Calculated properties

Hf2S6Ti (space group C2/m, #12), 2D sheet, 1L
functional: GLLB-SC
electron effective mass: 0.60 m_e

alpha-quartz SiO2 (space group P3221), (0001) surface, 5.5 Å film
functional: HSE06@PBE
calculated band gap: 5.50 eV
measured: bulk SiO2 (quartz, P3121): band gap = 9.3 eV (single crystal, 298 K, indirect)

Ni3Sn2Bi2 (space group C2/m), (110) surface, 7.7 Å film
functional: PBEsol
surface energy: 0.94 J/m2

LaRhSi3 (space group I4mm, #107), (100)-oriented surface, 6.4 Å slab
functional: PBEsol
density of states within about 0.2 eV of the Fermi level: 0.419 states/eV per atom

NbP2 (space group C2/m, #12), (100)-oriented surface, 11.6 Å slab
functional: PBEsol
work function: 3.74 eV

ordered Sn0.4Si0.1Ge0.5 (space group Imm2, #44), Sb-on-Sn substitution (SbSn) (site 2 of 4), 25% Sb-doped
functional: r2SCAN
lattice constant a: 4.338 Å
lattice constant b: 4.325 Å
lattice constant c: 29.49 Å
mean distance from the doped site to its 4 nearest neighbours: 2.652 Å
change in volume per atom: 1.514 %

zinc-blende AlP, (110)-oriented surface, 11.7 Å slab
functional: PW91
ionization potential: 5.61 eV

SnGeSi4 (space group Cm)
functional: PBEsol
shortest distance between two atoms other than H: 2.349 Å

CoCuGa3 (space group P3m1, #156), (11-20)-oriented surface, 8.2 Å slab
functional: SevenNet-0 (machine-learned potential)
surface energy: 0.81 J/m2

Sc3InN4 (space group I4/mmm), neutral N vacancy (next to 2 In and 4 Sc), 32-atom cell, from the pure elements
functional: r2SCAN
formation energy: 2.71 eV

S5Se3Sn3Zr (space group P1, #1)
functional: r2SCAN+D3(BJ)
mean distance from S to its 3 nearest neighbours: 2.585 Å

B1 NY, neutral vacant Y site (VY), Y-rich case, periodic cell with 32 atoms
functional: PBE
formation energy: 8.44 eV

CaF2HfO2 (space group R3m, #160)
functional: PBEsol
lattice constant a: 3.668 Å
lattice constant c: 18.54 Å
density: 6.655 g/cm³
mean distance to the nearest neighbour: 2.139 Å
shortest distance between two atoms: 1.940 Å

CMg2OSr (space group P3m1, #156)
functional: PBEsol
formation energy: -0.75 eV/atom

Al2AsGa4P5 (space group Pmm2, #25), neutral vacant P site (VP) (site 1 of 5), 48-atom supercell, referenced to the pure elements
functional: r2SCAN
remark: doubtful: it includes the strain energy of another functional's geometry
formation energy: 3.96 eV

cubic double perovskite O6Sr2WZn
functional: PBEsol
calculated band gap: 2.81 eV

GaAl4P5 (space group Imm2), (100) surface, 7.7 Å film
functional: HSE06@PBE
electron affinity: 4.06 eV

HgSSeZn (space group P3m1, #156), N-on-Se substitution (NSe), on 1 of 9 sublattice sites
functional: PBEsol
lattice constant a: 3.998 Å
lattice constant c: 6.647 Å
mean distance from the doped site to its 4 nearest neighbours: 2.018 Å
change in volume per atom: -3.752 %

rock-salt OZn (space group Fm-3m, #225), (001)-oriented surface, 6.4 Å slab
functional: MACE-MPA-0 (machine-learned potential)
surface energy: 0.70 J/m2

O5Ta2 (space group Pmmn, #59), (010)-oriented surface, 6.5 Å slab
functional: AM05
remark: doubtful: it includes the strain energy of another functional's geometry
surface energy: 0.74 J/m2

KCaCO3F (space group P-6m2), Ba substituting for K, 1 in 4
functional: r2SCAN
calculated widest gap near the Fermi level: 4.739 eV
calculated gap between filled and empty levels: 0.000 eV

beta-Si3N4 (space group P63/m), C substituting for N (site 1 of 2), 1 in 16
functional: WC
net spin moment of the cell: 1 μB
largest spin moment on one atom: 0.668 μB

Hf2V2TiN5 (space group Immm)
functional: PET-OMat-S (machine-learned potential)
volume: 10.3 Å³/atom

antifluorite GeMg2 (space group Fm-3m, #225), (311)-oriented surface, 5.8 Å slab
functional: r2SCAN
mean distance to the nearest neighbour: 2.560 Å
distance between the film's outermost nuclei: 4.912 Å
shortest distance between two atoms: 2.498 Å

w-BN
functional: PBE
lattice constant a: 2.555 Å
lattice constant c: 4.225 Å
density: 3.450 g/cm³
mean distance to the nearest neighbour: 1.568 Å
shortest distance between two atoms: 1.568 Å
measured: a = 2.54 Å (wurtzite, powder, X-ray diffraction), density = 3.48 g/cm³ (wurtzite, 300 K)

LaRbSi4 (space group C2221, #20)
functional: PET-OMat-S (machine-learned potential)
elastic Debye temperature: 286.3 K

ClLa5Pb3 (space group P63/mcm, #193), neutral vacant Cl site (VCl), supercell of 36 atoms
functional: PBEsol
remark: doubtful
net spin moment of the cell: 0.971 μB

GeMgMn (space group P4/nmm, #129), (100)-oriented surface, 5.8 Å slab
functional: vdW-DF-C09
remark: doubtful: it includes the strain energy of another functional's geometry
surface energy: 1.68 J/m2

Bi3S2SbTe4 (space group Cm, #8)
functional: r2SCAN+D3(BJ)
electron effective mass: 0.14 m_e

orthorhombic NiSiTi (space group Pnma, #62), (001)-oriented surface, 3.5 Å slab
functional: LDA
density of states within about 0.2 eV of the Fermi level: 1.179 states/eV per atom

ordered PdSi0.5Ge0.5 (space group Pmc21, #26)
functional: PET-MAD-S 1.6 (machine-learned potential)
transverse speed of sound in a polycrystal: 2.608 km/s
elastic Debye temperature: 348.4 K

W3MoO12 (space group P4), Nb substituting for W (site 1 of 3), 1 in 6
functional: PBEsol
lattice constant a: 5.324 Å
lattice constant c: 7.942 Å
mean distance from the doped site to its 5 nearest neighbours: 1.920 Å
change in volume per atom: 4.152 %